* Cs2Na4WO6 (No. 164), temperature: 300: Boltzmann equation in r2SCAN isotropic average of the lattice thermal conductivity tensor at 300 K (Boltzmann transport, r2SCAN meta-GGA) 2.10 W/(m K), κ_lat along the lowest-conductivity axis (T = 300 K, BTE, r²SCAN) 1.78 W/(m K), max-to-min anisotropy ratio of the phonon thermal conductivity at 300 K from r²SCAN BTE calculations 1.27
* NaTa(BO3)2 (R-3), temperature: 300: Boltzmann equation in r2SCAN isotropic average of the lattice thermal conductivity tensor at 300 K (Boltzmann transport, r2SCAN meta-GGA) 6.41 W/(m K)
* NaNbS2 (P63/mmc), temperature: 300: Boltzmann equation in r2SCAN isotropic average of the lattice thermal conductivity tensor at 300 K (Boltzmann transport, r2SCAN meta-GGA) 11.46 W/(m K)
* La2MgPtO6 (No. 14): Boltzmann equation in r2SCAN isotropic average of the lattice thermal conductivity tensor at 300 K (Boltzmann transport, r2SCAN meta-GGA) 5.03 W/(m K), max-to-min anisotropy ratio of the phonon thermal conductivity at 300 K from r²SCAN BTE calculations 1.30, κ_lat along the lowest-conductivity axis (T = 300 K, BTE, r²SCAN) 4.26 W/(m K)